[HSE] half-Heusler LiZnAs (F-43m): lattice parameter along the a axis = 5.932 Å, mass per unit volume = 4.684 g/cm^3, mean nearest-neighbour distance = 2.569 Å, closest atom–atom distance = 2.569 Å; vs observed: a = 5.92 Å (antifluorite type), density 4.58 g/cm³ (zincblende)
[r²SCAN] Ta4SiSe8 (F-43m), Sb substituting for Si, 1 in 4: lattice parameter along the a axis = 10.47 Å, average distance from the dopant site to its 4 nearest neighbors = 2.739 Å, change in average atomic volume = 1.917 %
[r²SCAN] strontium ruthenium germanide (SrRuGe3) (No. 194): lattice parameter along the a axis = 6.159 Å, unit-cell edge length c = 5.904 Å, mass per unit volume = 6.963 g/cm^3, mean nearest-neighbour distance = 2.642 Å, closest atom–atom distance = 2.530 Å
[r²SCAN] CdZnSeTe (No. 1): lattice parameter along the a axis = 4.310 Å, lattice constant b = 8.296 Å, unit-cell edge length c = 13.50 Å
[r2SCAN+D3(BJ)] Nb7S12 (C2/m): lattice parameter along the a axis = 5.747 Å, lattice constant b = 9.955 Å, unit-cell edge length c = 12.43 Å, mass per unit volume = 4.893 g/cm^3, mean nearest-neighbour distance = 2.458 Å, conventional unit cell angle β = 98.88 deg
[r²SCAN] powellite (CaMoO4), K_Ca center, 1 in every 4 substituted: lattice parameter along the a axis = 5.299 Å, unit-cell edge length c = 11.55 Å, average distance from the dopant site to its 8 nearest neighbors = 2.624 Å, change in average atomic volume = 4.364 %
[r²SCAN] Y-Ru-Sn compound YRuSn3 (No. 107): lattice parameter along the a axis = 4.695 Å, unit-cell edge length c = 11.04 Å, mass per unit volume = 7.452 g/cm^3, mean nearest-neighbour distance = 2.698 Å, closest atom–atom distance = 2.488 Å
[r²SCAN] Sc-Ga-Al compound ScGaAl (No. 187): lattice parameter along the a axis = 4.352 Å, unit-cell edge length c = 3.240 Å
[r²SCAN] Mg2HgZnTe4 (Pm): lattice parameter along the a axis = 7.834 Å, lattice constant b = 4.525 Å, unit-cell edge length c = 7.855 Å
[HSE] strontium lanthanum oxide (Sr2La2O5) (No. 64): lattice parameter along the a axis = 12.24 Å, lattice constant b = 6.813 Å, unit-cell edge length c = 6.849 Å, mass per unit volume = 6.199 g/cm^3, mean nearest-neighbour distance = 2.394 Å, closest atom–atom distance = 2.336 Å
[GGA-PBEsol] platinum silicide (Pt2Si) (No. 157), Pb_Si center (site 1 of 2), 1 in every 9 substituted: lattice parameter along the a axis = 6.618 Å, unit-cell edge length c = 3.555 Å, average distance from the dopant site to its 9 nearest neighbors = 2.708 Å, change in average atomic volume = 4.249 %
[r²SCAN] tin germanide (SnGe4) (No. 88), In_Sn center, 1 in every 6 substituted: lattice parameter along the a axis = 9.251 Å, unit-cell edge length c = 5.863 Å, average distance from the dopant site to its 4 nearest neighbors = 2.620 Å, change in average atomic volume = -0.055 %
[r²SCAN] Hf4CuGaC2 (P-6m2), Ni substituting for Cu, 1 in 4: lattice parameter along the a axis = 3.268 Å, unit-cell edge length c = 13.56 Å, average distance from the dopant site to its 6 nearest neighbors = 2.704 Å, change in average atomic volume = -0.594 %
[r²SCAN] lanthanum palladium antimonide (LaPd6Sb) (No. 123): lattice parameter along the a axis = 4.157 Å, unit-cell edge length c = 8.074 Å, mass per unit volume = 10.70 g/cm^3, mean nearest-neighbour distance = 2.840 Å, average nearest-neighbor distance around Pd (CN = 12) = 2.913 Å
[GGA-PBEsol] Fe-Pt-Ni compound Fe4Pt3Ni (No. 123): lattice parameter along the a axis = 2.652 Å, unit-cell edge length c = 14.57 Å, mass per unit volume = 14.05 g/cm^3, mean nearest-neighbour distance = 2.592 Å, closest atom–atom distance = 2.491 Å
[r²SCAN] tantalum molybdenum nitride (TaMoN) (No. 129), Ag_Mo center, doped with 25% silver: lattice parameter along the a axis = 3.034 Å, unit-cell edge length c = 8.160 Å, d_avg (doped site to nearest atom) = 2.490 Å, change in average atomic volume = 1.514 %